* Na2ZnSnSe4 (I-4): HSE06 mean atomic volume 29 Å^3/atom
* Sr3Hg2 (P4/mbm, tetragonal): r2SCAN mean atomic volume 36 Å^3/atom